First-principles data

## LuInSn [Imma], lattice fixed to that of LuAlSn
GGA-PBE results
mean nearest-neighbor separation: 2.948 Å
In-site bond length averaged over the 8 nearest neighbours: 2.932 Å

## Ti3V5C4 [P3m1], on the lattice of Ti3Ta5C4
GGA-PBE results
mean nearest-neighbor separation: 2.260 Å
average distance from the V site to its first coordination shell: 2.770 Å

## MoPtS4 [P-6m2], +1.6% uniaxial strain along [11-20], other dimensions held
PBE+D3(BJ) results
mean nearest-neighbor separation: 2.418 Å
distance from sulfur to the closest atom in its first coordination shell: 2.413 Å
maximum distance from S to its first-shell neighbors: 2.434 Å

## platinum monogermanide [Pnma], lattice fixed to that of NiGe
GGA-PBEsol results
mean nearest-neighbor separation: 2.387 Å
Pt-site bond length averaged over the 10 nearest neighbours: 2.551 Å

## In2TeSe [R3m]
PBE+D3(BJ) results
mean nearest-neighbor separation: 2.748 Å
lattice parameter a: 4.174 Å
unit-cell edge length c: 25.36 Å
In-site bond length averaged over the 4 nearest neighbours: 2.763 Å

## Ga2AlP2Sb [P3m1], lattice fixed to that of Ga2AlAs2Sb
GGA-PBE results
mean nearest-neighbor separation: 2.493 Å
P-site bond length averaged over the 4 nearest neighbours: 2.505 Å

## Pt2GeSi [Pmc2_1], applied [001]–[100] shear of +3.38%
GGA-PBEsol results
mean nearest-neighbor separation: 2.428 Å
distance from germanium to the closest atom in its first coordination shell: 2.480 Å
maximum distance from Ge to its first-shell neighbors: 2.969 Å

## Ti3S2Se2Te2 [C2/m], lattice fixed to that of Hf3S2Se2Te2
rev-vdW-DF2 results
mean nearest-neighbor separation: 2.572 Å
Ti-site bond length averaged over the 6 nearest neighbours: 2.633 Å

## CdZnSe2 [P3m1], applied [1-100]–[0001] shear of +4.5%
GGA-PBEsol results
mean nearest-neighbor separation: 2.491 Å
distance from zinc to the closest atom in its first coordination shell: 2.441 Å
maximum distance from Zn to its first-shell neighbors: 2.499 Å

## antimony sulfobromide [Pnma], (010) biaxial strain, ε_∥ = +2%, ε_⊥ = 0
PBE+D3(BJ) results
mean nearest-neighbor separation: 2.655 Å
distance from antimony to the closest atom in its first coordination shell: 2.511 Å
maximum distance from Sb to its first-shell neighbors: 2.941 Å

## Pb7SSe3Te3 [Cm], +3% shear strain between [100] and [010]
r²SCAN results
remark: doubtful: the cells may differ in a second way, such as a distortion that only some of them made, so their differences needn't come from the stated change
mean nearest-neighbor separation: 2.992 Å
distance from selenium to the closest atom in its first coordination shell: 2.962 Å
maximum distance from Se to its first-shell neighbors: 3.378 Å

## Nd2MnO4 [I4/mmm], lattice fixed to that of Nd2CuO4
GGA-PBE results
mean nearest-neighbor separation: 2.164 Å
Mn-site bond length averaged over the 4 nearest neighbours: 1.975 Å

## TiMoN2 [P-6m2], lattice fixed to that of HfMoN2
GGA-PBE results
mean nearest-neighbor separation: 2.213 Å
Ti-site bond length averaged over the 6 nearest neighbours: 2.245 Å

## Ta3NbTi2C6 [Pm], (001) biaxial strain, ε_∥ = +2.25%, ε_⊥ = 0
GGA-PBE results
mean nearest-neighbor separation: 2.225 Å
distance from niobium to the closest atom in its first coordination shell: 2.223 Å
maximum distance from Nb to its first-shell neighbors: 2.310 Å

## ScBiSe2Te, isolated sheet
GGA-PBE results
mean nearest-neighbor separation: 2.855 Å
distance between the outermost atomic planes: 6.847 Å
lattice parameter a: 4.107 Å
Bi-site bond length averaged over the 6 nearest neighbours: 2.991 Å

## Zr2Ti3N5 [R-3m], (0001) biaxial strain, ε_∥ = +1%, ε_⊥ = 0
GGA-PBE results
mean nearest-neighbor separation: 2.195 Å
distance from titanium to the closest atom in its first coordination shell: 2.169 Å
maximum distance from Ti to its first-shell neighbors: 2.185 Å

## FeB-type YNi [Pnma], applied [010]–[001] shear of +3.38%
GGA-PBE results
mean nearest-neighbor separation: 2.679 Å
distance from yttrium to the closest atom in its first coordination shell: 2.866 Å
maximum distance from Y to its first-shell neighbors: 2.983 Å

## Ta2AuMg [Pmmm], on the lattice of Ta2AuAg
GGA-PBE results
mean nearest-neighbor separation: 2.875 Å
Mg-site bond length averaged over the 12 nearest neighbours: 2.918 Å

## BST50 [P4/mmm], applied [110]–[001] shear of +3%
r²SCAN results
mean nearest-neighbor separation: 2.101 Å
distance from oxygen to the closest atom in its first coordination shell: 1.921 Å
maximum distance from O to its first-shell neighbors: 2.037 Å

## MnFePdNi [P4mm], applied [100]–[001] shear of +2.25%
GGA-PBEsol results
mean nearest-neighbor separation: 2.504 Å
distance from nickel to the closest atom in its first coordination shell: 2.454 Å
maximum distance from Ni to its first-shell neighbors: 2.670 Å

## Hf2CN [R-3m], (11-20) biaxial strain, ε_∥ = +3%, ε_⊥ = 0
r²SCAN results
mean nearest-neighbor separation: 2.315 Å
distance from carbon to the closest atom in its first coordination shell: 2.307 Å
maximum distance from C to its first-shell neighbors: 2.331 Å

## silver(I) iodide [Cmcm], lattice fixed to that of InI
r²SCAN results
mean nearest-neighbor separation: 2.762 Å
Ag-site bond length averaged over the 7 nearest neighbours: 3.569 Å

## chalcopyrite cadmium germanium phosphide [I-42d], uniaxial ε_[100] = +1.5%, ε_⊥ = 0
r²SCAN results
mean nearest-neighbor separation: 2.404 Å
distance from cadmium to the closest atom in its first coordination shell: 2.581 Å
maximum distance from Cd to its first-shell neighbors: 2.583 Å

## MgCdZn2O4 [Pm], applied [100]–[010] shear of +3%
r²SCAN results
mean nearest-neighbor separation: 1.993 Å
distance from magnesium to the closest atom in its first coordination shell: 1.976 Å
maximum distance from Mg to its first-shell neighbors: 2.007 Å